- monoclinic HfO2 (space group C2/m), (100) plane strained biaxially by -1.6%: vdW-DF2 (remark: doubtful) mean electron mass 2.27 electron masses
- Pb2BiNbO6 (space group P4/mmm), on the lattice of Ba2BiNbO6: GGA-PBEsol density of states within about 0.2 eV of the Fermi level 0.192 states/eV per atom